Calculated properties

DFT-PBEsol run on tetragonal Ru2Al3 (I4/mmm), F substituting for Ru in an off-center position (remark: not checked against measurements) finished: formation energy above that of the most favorable F site, at the Ru-rich extreme where the formation energy of a native defect falls to zero = 0.28 eV, formation energy above that of the most favorable F site, at the Al-rich extreme where the formation energy of a native defect falls to zero = 0.00 eV, defect formation energy relative to the lowest-energy F site, with chemical potentials halfway between their extremes = 0.00 eV